Relaxed structures from a DFT study of HfCp(NMe2)3 adsorbed on fluorinated bixbyite In2O3(111), with 3.4 bridging F per nm²

They can include metastable forms and reference structures, such as a clean host or a free molecule. Learned potentials proposed many of the starting structures, and made any amorphous part.

A slab (C11F12H23HfIn48N3O66), relaxed in r2SCAN+rVV10 with the first 43 atoms held:
164
Lattice="14.3236 0 0 -7.1618 12.4046 0 0 0 33" pbc="T T F"
F 4.151 0.143 5.001
F 12.12 3.526 5
F 5.206 8.733 5
F -0.077 6.39 5.285
F 1.662 9.144 5.285
F -1.592 9.274 5.285
O 3.451 6.006 5.653
O -3.689 6.41 5.653
O 0.231 12.391 5.653
O 8.844 3.03 5.839
O 5.36 3.228 5.839
O 7.274 6.145 5.839
O 10.521 0.148 5.889
O 2.026 3.216 5.889
O 8.93 9.039 5.889
In -1.907 5.341 6.19
In 3.485 8.084 6.189
In -1.586 11.382 6.19
In 3.672 1.929 6.34
In 7.034 1.99 6.258
In 10.812 2.217 6.339
In 9.079 5.097 6.258
In 5.365 5.315 6.258
In 6.994 8.256 6.339
In -0.003 8.269 6.433
In 1.715 5.209 6.535
In -3.512 8.311 6.535
In 1.789 11.287 6.535
In 0.351 2.24 6.654
In -5.401 10.977 6.654
In 5.042 11.591 6.654
O 1.878 0.639 6.799
O 12.827 1.309 6.797
O 6.772 10.455 6.797
O -0.246 4.362 7.107
O 3.502 10.012 7.106
O -3.265 10.432 7.107
O 5.278 0.785 7.202
O 11.001 4.179 7.202
O 5.2 7.438 7.201
O -1.668 7.31 7.318
O 1.661 7.307 7.317
O -0.001 10.191 7.318
O 7.289 2.255 8.334
O 5.407 4.936 8.336
O 8.704 5.201 8.318
O 10.544 1.851 8.535
O 7.449 8.211 8.524
O 3.473 2.35 8.572
O 1.933 4.868 8.739
O -3.904 8.277 8.701
O 1.962 11.663 8.699
O 0.298 2.029 8.844
O -5.567 11.133 8.832
O 5.263 11.644 8.82
In 12.538 1.35 9.128
In 6.875 10.173 9.13
In 2.053 0.866 9.163
In 5.398 1.306 9.207
In 10.494 4.043 9.205
In 5.571 7.055 9.194
In 7.14 4.146 9.349
In -3.581 10.307 9.29
In 3.574 10.341 9.29
In 0.015 4.146 9.377
In 8.901 6.977 9.445
In 8.743 1.215 9.46
In 1.754 6.916 9.49
In -2.042 7.366 9.484
In 0.269 10.503 9.459
In 3.791 4.215 9.566
O 1.903 9.035 9.737
O -1.599 9.518 9.773
O -1.911 3.384 9.92
O -0.308 6.217 9.862
O 5.177 9.03 9.923
O -3.264 12.344 9.891
O 6.854 0.069 10.123
O 10.812 5.932 10.089
O 3.785 6.406 10.122
O 5.555 3.083 10.385
O 8.872 3.335 10.377
O 6.996 6.032 10.376
O 1.656 0.949 11.321
O 12.612 0.922 11.25
O 7.172 10.452 11.268
O 9.105 0.856 11.464
O 9.019 7.477 11.454
O -3.886 10.181 11.496
O 3.622 10.677 11.473
O 0.286 3.92 11.667
O 3.266 4.146 11.669
O 1.546 7 11.717
O -1.888 7.617 11.825
O 0.392 10.236 11.757
In 2.119 9.105 11.913
In -1.744 9.665 11.947
In -3.64 12.276 12.033
In -1.712 3.025 12.064
In 5.375 9.424 12.083
In 7.136 12.368 12.105
In -0.315 6.065 12.179
In 7.316 0.011 12.308
In 3.599 6.169 12.28
In 10.63 6.328 12.275
In 10.825 0.174 12.416
In 8.74 9.29 12.445
In 8.972 2.954 12.454
In 5.274 3.188 12.458
In 7.306 6.294 12.45
In 1.91 2.82 12.613
O -2.112 5.008 12.631
O 3.795 1.742 12.822
O 3.804 8.213 12.788
O -1.761 11.568 12.77
O 7.066 2.12 12.895
O 8.959 5.045 12.89
O 5.505 5.261 12.901
O 10.893 2.228 13.024
O 6.918 8.309 13.012
F -0.109 1.746 13.295
F -5.583 11.37 13.325
F 5.488 11.462 13.302
F 1.947 11.884 13.63
F -4.183 8.129 13.66
H 0.066 8.582 13.659
F 2.396 5.643 14.038
H 1.617 7.868 14.19
H -1.068 4.085 14.375
C 0.555 7.957 14.423
N -0.079 6.63 14.505
H -1.961 7.634 14.46
H 4.016 4.099 14.765
H 4.027 2.312 14.864
N 2.087 3.186 14.925
H -2.032 5.96 15.007
C -1.436 6.866 15.041
H 2.132 1.074 15.208
H -1.353 2.542 15.215
C 3.544 3.224 15.218
C -1.331 3.632 15.337
H 0.455 8.514 15.358
H 0.546 1.817 15.464
H 11.962 3.954 15.539
C 1.611 1.957 15.6
Hf 1.16 5.15 15.665
H -1.39 7.218 16.079
H 3.019 7.696 16.075
H 3.705 3.274 16.299
N -0.414 4.059 16.374
H 1.823 2.01 16.675
H 4.111 5.372 16.74
C 2.574 6.962 16.73
C 3.146 5.719 17.068
H 0.621 7.871 17.308
C 1.313 7.046 17.362
H -0.924 2.349 17.481
C -0.801 3.432 17.619
C 2.233 5.025 17.904
H -1.765 3.817 17.982
C 1.106 5.859 18.092
H 2.378 4.042 18.33
H -0.056 3.577 18.4
H 0.227 5.634 18.671

A slab (C11F12H23HfIn48N3O66), relaxed in r2SCAN+rVV10 with the first 43 atoms held:
164
Lattice="14.3236 0 0 -7.1618 12.4046 0 0 0 33" pbc="T T F"
F 4.151 0.143 5.001
F 12.12 3.526 5
F 5.206 8.733 5
F -0.077 6.39 5.285
F 1.662 9.144 5.285
F -1.592 9.274 5.285
O 3.451 6.006 5.653
O -3.689 6.41 5.653
O 0.231 12.391 5.653
O 8.844 3.03 5.839
O 5.36 3.228 5.839
O 7.274 6.145 5.839
O 10.521 0.148 5.889
O 2.026 3.216 5.889
O 8.93 9.039 5.889
In -1.907 5.341 6.19
In 3.485 8.084 6.189
In -1.586 11.382 6.19
In 3.672 1.929 6.34
In 7.034 1.99 6.258
In 10.812 2.217 6.339
In 9.079 5.097 6.258
In 5.365 5.315 6.258
In 6.994 8.256 6.339
In -0.003 8.269 6.433
In 1.715 5.209 6.535
In -3.512 8.311 6.535
In 1.789 11.287 6.535
In 0.351 2.24 6.654
In -5.401 10.977 6.654
In 5.042 11.591 6.654
O 1.878 0.639 6.799
O 12.827 1.309 6.797
O 6.772 10.455 6.797
O -0.246 4.362 7.107
O 3.502 10.012 7.106
O -3.265 10.432 7.107
O 5.278 0.785 7.202
O 11.001 4.179 7.202
O 5.2 7.438 7.201
O -1.668 7.31 7.318
O 1.661 7.307 7.317
O -0.001 10.191 7.318
O 7.294 2.251 8.333
O 5.42 4.935 8.331
O 8.707 5.202 8.32
O 10.548 1.852 8.536
O 7.451 8.211 8.526
O 3.474 2.347 8.568
O 1.932 4.867 8.735
O -3.903 8.275 8.703
O 1.965 11.664 8.699
O 0.297 2.031 8.848
O -5.567 11.136 8.834
O 5.263 11.645 8.82
In 12.538 1.353 9.136
In 6.875 10.174 9.133
In 2.05 0.868 9.165
In 5.402 1.302 9.208
In 10.496 4.039 9.205
In 5.578 7.057 9.192
In 7.147 4.143 9.35
In -3.58 10.31 9.293
In 3.575 10.341 9.293
In 0.013 4.151 9.384
In 8.903 6.975 9.449
In 8.746 1.213 9.463
In 3.798 4.215 9.543
In 1.756 6.921 9.48
In -2.044 7.367 9.484
In 0.272 10.502 9.46
O 1.906 9.041 9.739
O -1.6 9.53 9.768
O -1.913 3.389 9.938
O -0.306 6.223 9.863
O 5.179 9.03 9.923
O -3.269 12.351 9.896
O 6.857 0.066 10.128
O 10.814 5.921 10.099
O 3.789 6.404 10.101
O 5.563 3.081 10.379
O 8.874 3.331 10.379
O 6.994 6.028 10.381
O 12.605 0.921 11.25
O 1.652 0.957 11.338
O 7.17 10.457 11.271
O 9.111 0.85 11.464
O 9.018 7.476 11.455
O -3.886 10.191 11.502
O 3.627 10.668 11.486
O 3.276 4.138 11.636
O 0.282 3.938 11.666
O 1.565 7.004 11.696
O -1.909 7.616 11.778
O 0.391 10.224 11.765
In 2.124 9.1 11.925
In -1.741 9.664 11.943
In -3.627 12.285 12.04
In -1.712 3.049 12.09
In 5.378 9.416 12.084
In 7.125 12.374 12.112
In -0.31 6.1 12.188
In 3.579 6.154 12.248
In 7.322 0.005 12.313
In 10.631 6.323 12.275
In 10.831 0.176 12.419
In 8.742 9.29 12.446
In 8.975 2.952 12.457
In 5.287 3.187 12.453
In 7.3 6.295 12.455
In 1.918 2.826 12.576
O -2.094 5.023 12.725
O 3.817 1.751 12.833
O 3.815 8.185 12.78
O -1.755 11.565 12.773
O 7.074 2.118 12.894
O 8.955 5.044 12.889
O 5.484 5.263 12.906
O 10.893 2.233 13.03
O 6.921 8.309 13.016
F -0.19 1.771 13.301
F -5.599 11.368 13.328
F 5.49 11.467 13.311
F 1.95 11.885 13.631
F -4.186 8.12 13.661
F 2.123 5.411 13.904
H 0.539 8.73 13.902
H -1.618 8.194 14.205
H 1.89 7.608 14.265
N -0.069 6.754 14.416
C 0.875 7.882 14.531
H 3.855 4.174 14.672
H 2.453 0.956 14.828
H -2.174 6.627 14.756
C -1.354 7.333 14.832
N 2.038 3.034 14.854
H 4.078 2.454 15.042
H -2.219 4.733 15.137
C 3.451 3.329 15.227
H 0.791 1.35 15.289
H -0.998 2.408 15.263
C 1.825 1.664 15.376
H 3.719 6.039 15.405
Hf 0.895 4.95 15.51
H 0.889 8.27 15.557
C -1.526 4.454 15.915
H -1.304 7.714 15.858
C -0.878 3.208 15.977
H 3.484 7.577 16.23
H 3.52 3.566 16.297
C 3.407 6.487 16.343
H 2.132 1.601 16.425
N 2.046 6.106 16.73
C -1.097 5.225 17.028
C -0.049 3.203 17.124
H 4.128 6.185 17.114
H -1.428 6.219 17.279
H 0.57 2.392 17.465
C -0.202 4.436 17.778
H 2.025 7.861 17.883
C 1.746 6.803 17.972
H 0.69 6.766 18.22
H 0.301 4.721 18.687
H 2.319 6.393 18.816

A slab (C11F12H23HfIn48N3O66), relaxed in r2SCAN+rVV10 with the first 43 atoms held:
164
Lattice="14.3236 0 0 -7.1618 12.4046 0 0 0 33" pbc="T T F"
F 4.151 0.143 5.001
F 12.12 3.526 5
F 5.206 8.733 5
F -0.077 6.39 5.285
F 1.662 9.144 5.285
F -1.592 9.274 5.285
O 3.451 6.006 5.653
O -3.689 6.41 5.653
O 0.231 12.391 5.653
O 8.844 3.03 5.839
O 5.36 3.228 5.839
O 7.274 6.145 5.839
O 10.521 0.148 5.889
O 2.026 3.216 5.889
O 8.93 9.039 5.889
In -1.907 5.341 6.19
In 3.485 8.084 6.189
In -1.586 11.382 6.19
In 3.672 1.929 6.34
In 7.034 1.99 6.258
In 10.812 2.217 6.339
In 9.079 5.097 6.258
In 5.365 5.315 6.258
In 6.994 8.256 6.339
In -0.003 8.269 6.433
In 1.715 5.209 6.535
In -3.512 8.311 6.535
In 1.789 11.287 6.535
In 0.351 2.24 6.654
In -5.401 10.977 6.654
In 5.042 11.591 6.654
O 1.878 0.639 6.799
O 12.827 1.309 6.797
O 6.772 10.455 6.797
O -0.246 4.362 7.107
O 3.502 10.012 7.106
O -3.265 10.432 7.107
O 5.278 0.785 7.202
O 11.001 4.179 7.202
O 5.2 7.438 7.201
O -1.668 7.31 7.318
O 1.661 7.307 7.317
O -0.001 10.191 7.318
O 7.246 2.291 8.345
O 5.446 4.97 8.382
O 8.701 5.235 8.358
O 10.519 1.817 8.504
O 3.496 2.407 8.587
O 7.47 8.187 8.564
O 1.974 4.883 8.737
O -3.898 8.264 8.719
O 1.927 11.633 8.699
O 0.282 2.022 8.795
O -5.559 11.136 8.795
O 5.256 11.656 8.809
In 2.059 0.877 9.102
In 12.526 1.351 9.116
In 6.889 10.188 9.095
In 5.397 1.363 9.219
In 10.454 4.017 9.179
In 5.601 7.059 9.227
In -0.025 4.152 9.258
In -3.559 10.328 9.258
In 3.558 10.346 9.274
In 8.711 1.188 9.434
In 7.141 4.174 9.435
In 1.821 6.916 9.5
In -1.995 7.393 9.486
In 0.219 10.481 9.487
In 3.829 4.259 9.639
In 8.926 6.993 9.562
O -0.238 6.241 9.849
O 1.875 9.023 9.766
O -1.624 9.502 9.843
O -3.257 12.388 9.842
O 12.35 3.377 9.897
O 5.188 9.058 9.855
O 10.883 5.907 10.046
O 6.838 0.065 10.109
O 3.811 6.421 10.21
O 8.859 3.259 10.329
O 5.555 3.112 10.522
O 7.036 6.076 10.526
O 1.616 0.951 11.204
O 7.201 10.499 11.217
O 12.636 0.926 11.25
O 0.258 3.801 11.324
O 9.092 0.802 11.447
O -3.951 10.261 11.356
O 3.631 10.716 11.418
O 9.212 7.457 11.651
O 3.363 4.242 11.787
O 0.314 10.2 11.82
O 1.564 7.008 11.913
O -1.817 7.524 11.864
In 2.086 9.169 11.925
In -1.686 2.978 12.046
In 5.431 9.481 11.982
In -3.682 12.31 11.977
In -0.154 5.869 12.087
In -1.94 9.592 12.095
In 7.154 12.399 12.098
In -3.496 6.143 12.166
In 1.838 2.883 12.348
In 0.118 12.36 12.288
In 10.831 0.157 12.406
In 8.978 2.844 12.39
In 8.797 9.367 12.432
In 3.592 6.23 12.483
O 9.148 4.927 12.633
In 7.466 6.299 12.64
O 3.844 8.3 12.564
In 5.224 3.137 12.671
O -1.832 11.581 12.742
O 3.591 1.764 12.827
O -1.89 4.933 12.774
O 7.079 2.055 12.91
O 10.909 2.194 13.005
O 6.973 8.393 12.964
O 5.574 5.312 13.24
F 0.027 1.842 13.288
F -5.584 11.453 13.294
F 5.514 11.466 13.283
F 1.175 4.625 13.555
F -3.728 8.99 13.601
F 1.991 11.808 13.611
H 2.949 4.04 14.62
H 3.935 8.658 14.618
H 9.273 4.774 14.765
H 1.778 7.283 14.817
H 3.042 2.295 14.891
N 3.755 6.559 14.935
H 9.217 7.341 14.913
H 5.456 7.864 14.891
H 5.088 1.179 15.043
N 4.905 3.279 14.993
H 7.783 3.898 15.048
N 7.559 6.012 14.992
C 3.442 3.261 15.204
C 4.396 7.862 15.2
C 8.339 4.809 15.326
H 7.67 8.093 15.312
Hf 5.487 5.337 15.425
H 6.561 2.05 15.462
H 1.912 5.65 15.459
C 2.388 6.627 15.454
C 8.276 7.201 15.464
C 5.478 2.056 15.572
H 3.155 3.414 16.248
H 4.322 8.117 16.259
H 8.569 4.749 16.393
H 2.361 7.056 16.462
H 8.552 7.138 16.523
H 5.223 1.951 16.632
H 6.884 3.465 17.677
C 6.254 4.341 17.694
C 4.844 4.351 17.749
C 6.686 5.68 17.726
C 5.557 6.514 17.745
H 4.216 3.479 17.809
C 4.408 5.686 17.76
H 3.383 6.012 17.82
H 7.708 6.012 17.757
H 5.58 7.591 17.795
